DFT results

1. LaAg₃Al (I4mm), Sn_Al center, 1/5 substitution: optB88-vdW near-Fermi-level density of states (DOS, window half-width ≈ 0.4 eV) 0.645 states/eV per atom
2. Pt3In2 (P63/mmc), Si substituting for In (site 3 of 3), 1 in 16: vdW-DF3-opt2 near-Fermi-level density of states (DOS, window half-width ≈ 0.4 eV) 0.232 states/eV per atom
3. BaNi₂Al₉ (P6/mmm), Zn_Ni center, 1/4 substitution: r2SCAN near-Fermi-level density of states (DOS, window half-width ≈ 0.4 eV) 0.388 states/eV per atom
4. Hf₂PdCu (P4/mmm), Sc_Hf center, 1/16 substitution: PBEsol near-Fermi-level density of states (DOS, window half-width ≈ 0.4 eV) 0.892 states/eV per atom